orthorhombic perovskite BaTiO3 (100) covered by cubic BaSe (100) | r²SCAN+rVV10 | interface separation energy: 0.670 J m⁻² | minimum interfacial distance: 2.68 Å | interface dipole: -0.560 eV
amorphous SrO/4H-SiC heterojunction | r²SCAN with hybrid band edges (remark: a learned potential made the glass) | valence band offset (barrier for holes): 1.86 eV
B3 BeTe (110) deposited on tetragonal Ga2AsP (100) [zincblende (110)] | r²SCAN+rVV10 with HSE06 band edges | valence-band offset (BeTe minus Ga2AsP): -0.0641 eV | conduction-band offset (BeTe minus Ga2AsP): 0.560 eV
Cu (001)/delafossite-type CuAlO2 (01−12) interface | r²SCAN+rVV10 | interface spacing: 1.70 Å
film of Ag on GaP (110) | r²SCAN with HSE06 band edges (remark: this method failed a lab check: a barrier's change between two contacts on one III–V crystal; this method failed a lab check: a barrier's change between two nitrides or other such compounds on Si or Ge) | n-type Schottky barrier height: 1.40 eV | p-type Schottky barrier height: 0.834 eV; vs observed: Ag on GaP: Schottky barrier for electrons 1.2 eV (300 K)
tetragonal LiOH (001) deposited on orthorhombic GeAsSe (001) | r²SCAN+rVV10 with HSE06 band edges | valence-band offset (LiOH minus GeAsSe): -0.610 eV | conduction-band offset (LiOH minus GeAsSe): 3.30 eV
Cmcm YGe(001) on Pmc21 AlGaN2(010) [wurtzite (10-10)] | r²SCAN+rVV10 | minimum interfacial distance: 2.27 Å | interface dipole: -1.02 eV
matlockite-type NdOCl (001) deposited on cubic ZnTe (100) | r²SCAN+rVV10 with HSE06 band edges (remark: 4f levels left out) | valence-band offset (NdOCl minus ZnTe): -3.11 eV | conduction-band offset (NdOCl minus ZnTe): 0.791 eV
tetragonal PbClF (001) deposited on cubic SrZrO3 (100), coincidence cell 3 | r²SCAN+rVV10 with HSE06 band edges | valence-band offset (PbClF minus SrZrO3): -1.24 eV | conduction-band offset (PbClF minus SrZrO3): -1.80 eV
Zn4Sb2O9 (P-3c1) | r2SCAN meta-GGA | ΔEf: -1.58 eV/atom
apatite Ca5P3O12F (10-11) deposited on tetragonal PbTiO3 (100) | r²SCAN+rVV10 with HSE06 band edges | valence-band offset (Ca5P3O12F minus PbTiO3): -1.36 eV | conduction-band offset (Ca5P3O12F minus PbTiO3): 3.32 eV
M-GdNbO4 (110) covered by tetragonal SnO2 (100) | r²SCAN+rVV10 | interface separation energy: 1.39 J m⁻² | minimum interfacial distance: 2.04 Å | interface dipole: 2.13 eV
ScRh4Si2 (Pnma), (410) surface | r2SCAN meta-GGA | vacuum work function: 4.57 eV
cubic SrSe (100) deposited on hexagonal CaAgAs (10-10) | r²SCAN+rVV10 with HSE06 band edges | valence-band offset (SrSe minus CaAgAs): -2.57 eV
cubic LaB6 (111) on trigonal Se (10-10) | r²SCAN+rVV10 with HSE06 band edges (remark: this method failed a lab check: a barrier's change between two metals on one substrate) | n-type Schottky barrier height: 1.33 eV | p-type Schottky barrier height: 0.243 eV
GaN/Ga0.75Al0.25N, coherently strained to (0001)-oriented GaN | HSE06 + spin-orbit coupling | conduction-band offset (Ga0.75Al0.25N minus GaN): 0.278 eV | calculated band gap Eg of GaN: 3.22 eV | calculated band gap Eg of Ga0.75Al0.25N: 3.68 eV; vs observed: the interface of GaN with Al0.25Ga0.75N: conduction band offset 0.36 eV (in size)